Simulation summary

Compound  Symmetry  Case  Theory  Magnetic moment per atom [μB per atom]
trigonal PtRuF6  P312  -  DFT (PBEsol)  0.01
MnIn  P4/mmm  -  WC  1.67
RbFeGaF6  P312  +3.6% shear strain between [0001] and [1-100]  DFT (PBEsol)  0.44
monoclinic CoCu11  C2/m  -  r2SCAN+rVV10  0.16